DFT results

With rev-vdW-DF2, we obtain for Cu(CF2C(O)CHC(CF3)O)(cod) adsorbed on Al/Cu-terminated η2-CuAl(001) (axes b < c < a) (cod: 1,5-cyclooctadiene) a q_ads (Bader) of -2.42 e, an adsorption-induced work function shift Δφ for a surface area of 1.48 nm² per adsorbate of -0.05 eV and an ω_max of the adsorbate (harmonic) of 3080 cm-1.
With r²SCAN on HSE06 geometries, we obtain for Zn incorporated on the Ge sublattice (Zn_Ge) in tetragonal germania (charge -1, spin 1/2, about D2h symmetry, nucleus: O with 2 Ge at 1.84 to 1.87 Å and 1 Zn at 1.95 Å, 1.95 Å from the atom with the most spin, mean of 4 alike) a nuclear quadrupole coupling constant of ¹⁷O of 8.37 MHz and a site spin magnetisation (Voronoi-cell integration) of 0.155 electrons.
With r²SCAN+rVV10//rev-vdW-DF2, we obtain for the reaction Hf(N(CH3)2)3(Cp)* → Hf(N(CH3)2)2(Cp)* + N(CH3)2* on Hf/N-terminated HfN(100) (remark: the same calculation in rev-vdW-DF2 missed its lab check; only an estimate, as no saddle converged; the top lies below the separated reactants or products) an activation energy (E_a) relative to the adsorbed reactant state of -0.02 eV and a transition-state level on the energy profile, with the gas-phase reactant as zero of -3.01 eV.
Calculations on the etch step (*N)(*O)2Si(NH2) + HF(g) + H2O(g) → (*N)(*O)SiF(NH2) + *OH + H2O(g) (HF breaking the Si-O back bond, with H2O as the proton's relay) on amorphous Si2N2O surface with 1.7 NH2/nm², 3.4 OH/nm² and 3.4 NH/nm² (central Si with r(Si–O) = 1.63, 1.64 Å and r(Si–N) = 1.71, 1.72 Å before reaction, scissile bond 1.63 Å, A_cell = 1.18 nm²) with r²SCAN+rVV10 (remark: one patch of a glass that a learned potential made; one site of one small amorphous model; the surface is metastable, as it has a lower form) yield a ΔZPE‡ (relative to the adsorbed state) of -0.05 eV, a ZPE correction to the transition-state energy relative to the separated reactants of 0.17 eV and a ΔE_ZPE (coadsorption of both molecules, before reaction) of 0.22 eV.
With RPBE//r²SCAN+rVV10, we obtain for the reaction Si-H* + SiH2(NEt2)2 → Si-SiH2(NEt2)* + HNEt2 (ligand exchange on a hydrogen-ended surface) on Si0.5Ge0.5(100)-(2×1), with one H on each dimer atom (1.22 nm² cell) (remark: not checked against measurements; a higher saddle may lie on the way; a lower path may exist; one random arrangement of the alloy; the by-product is still bonded; the saddle covers only part of the step) a reverse barrier from the adsorbed products of 0.28 eV.
Calculations on an O atom (of a hydroxyl; neighbours Ga at 1.89 Å (which has 5 O), Ga at 1.90 Å (5 O); H at 1.004 Å; 1.0 Å from the defect) at interstitial H (charge +1; as a hydroxyl; nearest metals Zn at 2.4 Å, Ga at 2.6 Å, Ga at 2.6 Å, Zn at 2.8 Å and Zn at 2.8 Å) in amorphous Ga-Zn oxide (Ga:Zn = 5:1) (1 eV broadening, energy scale calibrated to ZnO's measured peak) with LAK with a full core hole on r²SCAN geometries (remark: not checked against measurements; a learned potential made the glass) yield an O K-edge absorption cross section at the 1st of 3 peaks of 0.97 Mb, a X-ray absorption cross-section σ at the 2nd of 3 O K-edge peaks of 1.21 Mb and an O K-edge absorption cross section at the 3rd of 3 peaks of 0.75 Mb.
With DFT (r2SCAN), we obtain for H interstitial (H_i) near the interface, o-HfO2(100) on a-SiO2 (4.0 Å into orthorhombic HfO2 from interface 2, bonded to 1 O in charge state +1 and to 3 Hf in charge state -1) (remark: one site in one model; shallow levels aren't counted) a favoured charge state with the Fermi level at the valence band edge of orthorhombic HfO2 of 1 e and a stable charge state with the Fermi level at the CBM of orthorhombic HfO2 of -1 e.
Calculations on the reaction IrCl3* + Si* → IrCl2* + SiCl* on Ir(111) precovered with 7.8 Si per nm² (A = 1.03 nm²) with optB88-vdW//rev-vdW-DF2 (remark: the same calculation in rev-vdW-DF2 missed its lab check on clean surfaces' barriers; the surface itself rearranges; a pose with a barely broken bond is lower; an adsorbed state may be short-lived; it may split as it lands; only an estimate, as no saddle converged; the top lies below the separated reactants or products) yield an E_a relative to separately adsorbed reactants of -0.17 eV.
With r²SCAN + harmonic transition-state theory, we obtain for an N dangling bond (backed by two Si) near the interface of Si3N4 on Si(001) (1.6 Å into the amorphous Si3N4 from interface 1, total charge 0, reaction: N-H → bare N + H in a nearby bond) (remark: one path at one site in one model; the bonds that change differ from those named; the products have a lower arrangement; only H's modes are counted; no tunnelling; not checked against measurements) a reverse-rate isotope ratio, H over D, at T = 125 °C of 1.8 and a reverse-rate isotope ratio, H over D, at T = 400 °C of 1.6.
With LC-ωPBE-D3(BJ)/SMD//B3LYP-D4, we obtain for the aqueous cleavage of the Si-O bond of Si(OH)2-O in the ring Si(OH)2O(SiH2O)4 (a cluster model of SiO2) by F⁻ with NH4⁺ (3 further explicit waters, etchant at 1 mol/L, its parts already together, associative path) (remark: this method missed its lab check; the change with temperature is unreliable) a log10 of the per-bond transition state theory rate in s⁻¹ at 80 °C with 1 M preformed etchant complex of 1.8.
Calculations on the reaction N-H* + Mn(iPr-amd)2 → N-Mn(iPr-amd)* + HiPr-amd (first ligand exchange; iPr-amd = N,N'-diisopropylacetamidinato) on β-Si3N4(0001) with 6.0 NH2 and 6.0 NH per nm² (1.50 nm² cell) with RPBE//r²SCAN+rVV10 (remark: r2SCAN+rVV10 missed its lab check on barriers; a higher saddle may lie on the way) yield an activation energy from the adsorbed state of 0.99 eV, an energy of the transition state above the separated reactants of 2.50 eV, a reverse barrier from the adsorbed products of 0.34 eV and an effective energy barrier including the desorption step (largest climb from any state to any later state) of 2.50 eV.
Calculations on Nb segregant at the Ta-terminated Rh(111)/WC-type TaN(0001) coincidence interface (area per solute 1.00 nm², supercell with 16:13 surface cells, rotation angle 13.9°, in-plane strains in TaN of 1.5% and 1.5%) with DFT (r2SCAN) (remark: not checked against measurements; an idealized interface, with no sites tried inside the TaN; the host has moments that may be an artifact; the conductor would break within itself first) yield a solute free-surface segregation energy, Rh fracture surface vs bulk Rh substitutional site (negative if favourable) of -0.31 eV.
With DFT (r2SCAN), we obtain for O on N's site with added H near the interface of Si3N4 on the polar faces of GaN (6.0 Å inside GaN from interface 2, Si3N4/GaN on the (000-1) N face) (remark: one site in one model; not checked against measurements) a passivation energy ΔE_pass w.r.t. molecular H2 at E_F − E_VBM = E_g/2 in GaN (< 0 if exothermic) of 0.70 eV.
With optB88-vdW//rev-vdW-DF2, we obtain for the reaction WOCl4* → WOCl3* + Cl* on Si-terminated tetragonal WSi2(112) precovered with 12.1 O per nm² (1.24 nm² cell) (remark: the same calculation in rev-vdW-DF2 missed its lab check on clean surfaces' barriers; the barrier may be far too high, as the path may not begin at the reactant's lowest pose; the surface itself rearranges; the layer rearranges into a higher form than its reference, and a lower one may exist; may include a further rebuilding of the surface; a lower path, on which other bonds change too, may exist; it binds differently on the clean surface; the clean surface's value is doubtful) a transition-state energy relative to that on the clean surface, both referenced to the gas phase of 2.17 eV.
Calculations on C_i near the interface of nitrided SiO2 with polar-face 4H-SiC (0.6 Å into the amorphous SiO2 from interface 2, the C face, (000-1), of 4H-SiC against nitrided SiO2, bonded to 2 C at charge +2, bonded to 1 C + 3 Si at charge -2) with DFT (r2SCAN) (remark: one site in one model; shallow levels aren't counted; includes a wider rearrangement of the stack; its rebonding leaves an atom further out short of a bond; the defect moves or rebonds away from this site) yield a q(E_F = E_VBM), 4H-SiC of 1 e and a stable charge state at the CBM of 4H-SiC of 0.00 e.
With rev-vdW-DF2//r²SCAN+rVV10, we obtain for Si2Cl6 adsorbed at the bare (001) face of monoclinic HfO2 (non-dissociative adsorption, θ = 0.95 nm⁻²) (remark: not checked against measurements; the surface is metastable, as it has a lower form; at best metastable, as a reacted form is lower in r2SCAN+rVV10) an energy of adsorption, negative when adsorption is favorable of -2.45 eV.
Calculations on the reaction Ni(acac)2* → Ni(acac)* + acac* on Al/Ni-terminated NiAl(110) precovered with 1.8 CH3CH(CH2)CH3 per nm² (1.64 nm² cell, acac: acetylacetonate) with harmonic transition-state theory on RPBE//rev-vdW-DF2 (remark: the barrier may be far too high, as the top wasn't joined to the reactant; no saddle, as the path falls straight to the products; may be too fast, as any rise to the separated fragments isn't counted) yield a log10(s_r) at 300 °C, with s_r the reactive sticking coefficient without blocking by the layer of -16.2.
Calculations on barium fluoride (BaF2) (space group Fm-3m) (CaF2-type, under uniaxial tensile stress along [111]) with DFT (r2SCAN) yield a strain energy at 1% tensile strain of 0.4 meV per atom, a strain energy at 2.5% tensile strain of 2.6 meV per atom, a strain energy at 5% tensile strain of 10.0 meV per atom, a strain energy at 7.5% tensile strain of 21.5 meV per atom, a strain energy at 10% tensile strain of 36.1 meV per atom and a strain energy at 12.5% tensile strain of 52.7 meV per atom.
With RPBE on rescaled r²SCAN geometries, we obtain for a free-standing 1.46 nm thick (110) film of PtAl2 (space group Fm-3m) (7 atomic layers, 300 K, current along [1-10]) (remark: not checked against measurements) a ballistic Landauer conductance per unit width at μ − E_F = -0.2 eV of 11.9 G₀/nm, a ballistic Landauer conductance per unit width at μ − E_F = -0.1 eV of 12.4 G₀/nm, a ballistic Landauer conductance per unit width at μ − E_F = +0.1 eV of 12.6 G₀/nm and a ballistic Landauer conductance per unit width at μ − E_F = +0.2 eV of 13.1 G₀/nm.
With r²SCAN+rVV10, we obtain for a SnSSe-on-SnSe2 heterobilayer at a fractional upper-layer shift of 1/6 of the long unit-cell diagonal from the AbC CaB registry, SnSSe ordered S-Sn-Se bottom to top (upper-case anion and lower-case cation sites, lettered from below, strained to a common lattice, AbC AbC located at 1/3) (remark: not checked against measurements) a total energy relative to the AbC AbC-stacked bilayer of 55.81 meV per unit cell, a van der Waals gap (distance between facing atomic planes) of 3.505 Å and a potential step ΔV (upper minus lower vacuum) of 282.2 mV.
With hybrid DFT (HSE06), we obtain for an In–Fe defect pair (In_Ga–Fe_Ga) in α-gallium(III) nitride (charge +1, spin 2, about Cs symmetry, nucleus: Fe with 4 N at 1.89 to 1.94 Å, part of the defect and with the most spin) a site spin magnetisation (Voronoi-cell integration) of 3.793 electrons, a s-projected spin magnetization within the atom's PAW sphere of 0.020 electrons, a p-orbital spin population in the atom's PAW sphere of 0.079 electrons and a d-orbital spin population in the atom's PAW sphere of 3.613 electrons.
With harmonic transition-state theory on rev-vdW-DF2, we obtain for the reaction Al(N(CH3)2)3* → Al(N(CH3)2)2* + N(CH3)2* on Al-terminated θ-CuAl2(001) precovered with 21.9 Cu per nm² (A = 1.83 nm²) (remark: this method missed its lab check on clean surfaces' barriers; the surface itself rearranges; the layer has a lower arrangement that the search missed; the layer rearranges into a lower form than its reference; the layer is metastable; may be too fast, as any rise to the separated fragments isn't counted) a log10 of the forward rate coefficient in s⁻¹ at 200 °C of 5.7, a log10 of the forward rate coefficient in s⁻¹ at 300 °C of 7.0 and a log10 of the forward rate coefficient in s⁻¹ at 400 °C of 7.9.
Calculations on diffusion of the pair of substitutional Cl and a vacancy on Si sites along the coincidence interface of tetragonal MoSi2(110) with Si-terminated 3C-SiC(111) (4:9 coincidence cell, rotation angle 0.1°, SiC strained by -2% and -2.3%) with RPBE (remark: the same calculation in r2SCAN missed its lab check; an idealized interface) yield a migration energy along [-111] of 3.02 eV, an E_m in the plane, perpendicular to [-111] of 3.02 eV, a migration barrier along the easiest direction, referenced to bulk of 1.65 eV and a migration barrier in the easiest direction minus the bulk's, plus the segregation energy of -1.26 eV.
Calculations on an O atom (bonded to 3 In and 1 Zn; 3.57 Å from the defect) at interstitial H (charge +1; as a hydroxyl; nearest metals In at 2.6 Å, In at 2.6 Å, In at 2.6 Å, In at 2.8 Å and In at 3.4 Å) in amorphous indium zinc oxide with an atomic In:Zn ratio of 5:1 with DFT (r2SCAN) (remark: not checked against measurements; a learned potential made the glass; without the cell's charged background, about 0.2 eV higher per unit of positive charge; with the core hole its sign may differ) yield an initial-state O 1s binding energy relative to the average for oxygen in the defect-free film of 0.28 eV and an initial-state ΔBE(O 1s) vs. the same atom without the defect of 0.25 eV.
With RPBE ΔSCF on r²SCAN+rVV10 geometries, we obtain for a Cl atom (bonded to 4 Cu of the surface; one of 2 alike) of reacted Cl2 (split into 2 × Cl (on Cu)) on Cu(100) (clean surface) (adsorbed at a surface density of 0.99 × 10¹⁴ per cm²) (remark: not checked against measurements; other products may be lower) a Cl 2p3/2 XPS BE shift (ref. Cl bonded to Cl in Cl2 gas, adsorbate-free surface WF added) of -4.71 eV.
Calculations on an ordered monolayer of the thiol C12H26S (R-SH → RS* + H*, R = dodecyl, H* on a surface anion) on unfunctionalized MgO(100) (surface density 3.79 molecules per nm², 1 in each cell) with rev-vdW-DF2 (remark: this kind of calculation missed its lab check; such changes were mostly too negative; protons moved, so the layer isn't quite the equation's product) yield a ΔΦ (vacuum level shift, no band bending) of -1.02 eV.
With ωB97X-D3(BJ), we obtain for gaseous WH2Cl4 a permanent electric dipole moment (μ) of 0.08 D.
Calculations on Co on Sn's site in rutile SnO2 (space group P42/mnm) (charge 0, spin 1/2, about D2h symmetry, nucleus: Sn with 6 O at 2.06 to 2.07 Å, 5.74 Å from the atom with the most spin, mean of 8 alike) with hybrid DFT (HSE06) (remark: the isotropic part lacks core polarization) yield a tin-119 hyperfine tensor eigenvalue with the smallest absolute value of -3.71 MHz, a ¹¹⁹Sn hyperfine A-tensor eigenvalue with the second-largest absolute value of -3.89 MHz and an A(¹¹⁹Sn) principal value (largest in magnitude) of -4.13 MHz.
With r²SCAN+rVV10 with HSE06 band edges, we obtain for Ti in an interstitial position (Ti_i) in 1T-hafnium disulphide (space group P-3m1) (under the most favourable growth conditions for the dopant, Δμ_Ti = -1.56 eV relative to the elemental phase) (remark: a lower state may be missing; not converged with the cell's size; the guest may have taken a host atom's site; not checked against measurements) a formation energy at the VBM for charge state +4 of -4.28 eV.
With r²SCAN on r²SCAN+rVV10 geometries, we obtain for the reaction Si-O + H2S → Si-SH + H-O of one molecule with one Si-O bond in FSG (SiOF) with 7 at.% F (modeled as Si36F8O68) (a single typical 1.62 Å bond between the attacked Si (bound to 4 O) and the leaving O (bound to 2 Si, bond angle 142°)) (remark: not checked against measurements; the glass is a bond-switching model) an E(pre-reaction complex) − E(empty glass) − E(free molecule) of -0.17 eV.
With r²SCAN + harmonic transition-state theory, we obtain for an O vacancy close to the interface of a HfO2/SiO2 gate stack on Si0.5Ge0.5(001) biaxially strained to match Si (0.3 Å into the Si0.5Ge0.5 from interface 1, the upper (001) face of Si0.5Ge0.5 against SiO2, total charge 0, reaction: Si-Si + HF → Si-F + H-Si) (remark: one path at one site in one model; an end point may not be fully relaxed; more than one step, with one saddle converged; the path dips below its start; only H's modes are counted; no tunnelling; not checked against measurements) a ratio of forward rate constants for H and D, k_f(H)/k_f(D), at 125 °C of 4.1 and a ratio of forward rate constants for H and D, k_f(H)/k_f(D), at 400 °C of 2.4.
With DFT (r2SCAN), we obtain for a Ga atom (bonded to 6 O at 1.94 to 2.15 Å) in amorphous In-Ga oxide (In:Ga = 1:5) (defect-free, quenched sample 7) (remark: such values missed their lab check; a learned potential made the glass) a ⁷¹Ga quadrupole coupling C_Q (eQV_zz/h) of 10.5 MHz and an EFG asymmetry parameter η of 0.77.